First-principles data

HSE06 hybrid DFT predicts that the complex formed by a substitutional iron impurity at the gallium site and a nitrogen vacancy (Fe_{Ga}–V_{N}) in gallium(III) nitride (charge +1, spin 5/2, about Cs symmetry, nucleus: N with 1 Fe at 1.94 Å and 3 Ga at 1.95 to 1.96 Å, 1.94 Å from the atom with the most spin) has a principal ¹⁴N hyperfine value (smallest in size) of 3.87 MHz, a principal ¹⁴N hyperfine value (middle in size) of 3.90 MHz, a principal ¹⁴N hyperfine value (largest in size) of 6.44 MHz and a core-polarization part of the isotropic ¹⁴N hyperfine coupling of -1.61 MHz.